First-principles data

## Y3Pd3ZnCd2 [Amm2, orthorhombic]
optPBE-vdW results
remark: doubtful: it includes the strain energy of another functional's geometry
energy of formation: -0.73 eV/atom

## FrCs3H4O4 [P1, triclinic]
LDA results
remark: doubtful: it includes the strain energy of another functional's geometry
energy of formation: -1.52 eV/atom

## Sc4CuAg3O8 [R-3m, rhombohedral]
r2SCAN results
energy of formation: -2.54 eV/atom

## Ti3Fe4Ga [P4/mmm, tetragonal]
MACE-MPA-0 (machine-learned potential) results
energy of formation: -0.36 eV/atom

## Cr4ZnC2P [P-6m2, hexagonal]
PBEsol results
energy of formation: -0.20 eV/atom

## AgGaSTe [I212121]
HSE06 results
energy of formation: -0.48 eV/atom

## K2RbTlCd2Si2S8 [P222, orthorhombic]
PBEsol results
energy of formation: -0.88 eV/atom

## Ag2CuIn4 [C2/m, monoclinic]
PBEsol results
energy of formation: -0.02 eV/atom

## Bi2Sb4Se3Te6 [Cm, monoclinic], ultrathin sheet, number of layers: 1
rVV10 results
energy of formation: -0.14 eV/atom

## Ca2In2S5 [P-3m1, trigonal], ultrathin sheet, number of layers: 1
rVV10 results
energy of formation: -1.37 eV/atom

## ordered Sr1.75Ca0.25Ni [P1, triclinic]
PET-OMat-S (machine-learned potential) results
energy of formation: -0.05 eV/atom

## CoRhNi4Si6 [I4/mmm, tetragonal]
MACE-MPA-0 (machine-learned potential) results
energy of formation: -0.34 eV/atom

## Ti4MnSe8 [F-43m]
PBEsol results
energy of formation: -1.01 eV/atom

## RhCo [P4mm, tetragonal]
PBEsol results
energy of formation: 0.07 eV/atom

## OsRuAl4 [Pmc21, orthorhombic]
HSE06 results
remark: doubtful: it includes the strain energy of another functional's geometry
energy of formation: -0.66 eV/atom

## IrRh2Co3Ni2 [C2/m, monoclinic]
PBEsol results
energy of formation: 0.05 eV/atom

## ordered CrSeCl0.5I0.5 [Pmm2, orthorhombic]
revTPSS results
remark: doubtful: it includes the strain energy of another functional's geometry
energy of formation: -0.68 eV/atom

## Ca2NiSi3 [P-62m, hexagonal]
r2SCAN results
energy of formation: -0.52 eV/atom

## Zr5NbPt2 [P-4m2, tetragonal]
r2SCAN results
energy of formation: -0.59 eV/atom

## Hf3SnO8 [P-43m, cubic]
MACE-MPA-0 (machine-learned potential) results
energy of formation: -3.18 eV/atom

## CaSc2Pd2 [P4/mbm, tetragonal]
optPBE-vdW results
remark: doubtful: it includes the strain energy of another functional's geometry
energy of formation: -0.67 eV/atom

## Cs4CuAgAs2 [C2/m]
r2SCAN results
energy of formation: -0.46 eV/atom

## CuPtSb [Cmce, orthorhombic]
optPBE-vdW results
remark: doubtful: it includes the strain energy of another functional's geometry
energy of formation: -0.19 eV/atom

## LaScAl2O6 [Imm2]
r2SCAN+rVV10 results
remark: doubtful: it includes the strain energy of another functional's geometry
energy of formation: -3.64 eV/atom

## SrAuBi2 [P4/nmm, tetragonal]
PBEsol results
energy of formation: -0.51 eV/atom

## Mo4Co3 [P6/mmm, hexagonal]
r2SCAN+rVV10 results
energy of formation: 0.13 eV/atom

## ordered RbI1.75Cl0.25 [Amm2, orthorhombic]
PBEsol results
energy of formation: -1.22 eV/atom

## FeNi2W [P4/mmm, tetragonal]
PBEsol results
energy of formation: -0.06 eV/atom

## MgYCu [P-62m, hexagonal]
LAK results
remark: doubtful: it includes the strain energy of another functional's geometry
energy of formation: -0.21 eV/atom

## YScAgCu [F-43m]
SevenNet-l3i5 (machine-learned potential) results
energy of formation: -0.25 eV/atom

## Sc4Sb3S [Cmmm]
vdW-DF3-opt2 results
energy of formation: -1.23 eV/atom

## AgCu3 [Imma, orthorhombic]
optPBE-vdW results
remark: doubtful: it includes the strain energy of another functional's geometry
energy of formation: 0.08 eV/atom